tetragonal FeGa2MnNi4 (No. 123) (under uniaxial strain of +3% in the [001] direction, other dimensions fixed) was studied in PBEsol, where its DOS within ~0.2 eV of EF equals 0.703 states/eV per atom, its near-EF spin polarization equals -45.12 %, its largest single-site spin moment (m_max) equals 3.241 μB and its longitudinal stress in uniaxial tension (+) or compression (−) equals 6.633 GPa.
Within HSE06, tetragonal AgMnZr2 (No. 123) (P = 7.5 GPa) is found to have a DOS within ~0.2 eV of EF of 0.551 states/eV per atom and a Fermi-surface average of vF of 4.610 10⁵ m/s.
Within r²SCAN, TaMoCo5Pt (P4/mmm) (on the lattice of TaMoCo5Ni) is found to have a DOS within ~0.2 eV of EF of 0.332 states/eV per atom, a near-EF spin polarization of -44.77 % and a largest single-site spin moment (m_max) of 0.543 μB.
Within PBEsol+U+SOC, cubic CaPd5 (No. 216) is found to have a DOS within ~0.2 eV of EF of 0.711 states/eV per atom.
rhombohedral Ir3Te4 (No. 166) was studied in LDA, where its DOS within ~0.2 eV of EF equals 0.939 states/eV per atom.
hexagonal PdS2V (No. 187) was studied in r²SCAN, where its DOS within ~0.2 eV of EF equals 0.594 states/eV per atom, its Fermi-surface average of vF equals 2.970 10⁵ m/s, its Hill shear modulus equals 55.63 GPa, its Young's modulus (Voigt–Reuss–Hill average) equals 144.2 GPa, its elastic modulus C11 equals 167.4 GPa and its elastic modulus C12 equals 54.01 GPa.
Within MGGAC, cubic CoCuRhW (No. 216) is found to have a DOS within ~0.2 eV of EF of 0.598 states/eV per atom, a Fermi-surface average of vF of 2.576 10⁵ m/s and a near-EF spin polarization of 71.69 %.
tetragonal Cu2Ga2Sr (No. 129) was studied in PBEsol, where its DOS within ~0.2 eV of EF equals 0.486 states/eV per atom.